Simulation summary

formula  symmetry  system  functional  remark  result
zinc-blende GaAs  F-43m  Mg on Ga's site next to a vacancy of Ga, charge -2, atom: Mg with 4 As at 2.55 to 2.73 Å, part of the defect  HSE06 ΔSCF on r2SCAN geometries  such values missed their lab check, which had only other elements; one k-point can split like atoms by about 0.3 eV; the frozen core may make Mg's shifts 10 to 20% too large  Mg 2p BE shift referenced to the magnesium-on-gallium defect with charge -1 0.47 eV
MgO  Fm-3m  Pd on Mg's site, charge +2, atom: Mg with 6 O at 2.06 to 2.14 Å, 3.0 Å from the defect  PBEsol ΔSCF on r2SCAN geometries  such values missed their lab check, which had only other elements; the frozen core may make Mg's shifts 10 to 20% too large  Mg 2p binding energy shift with respect to the pristine bulk 0.75 eV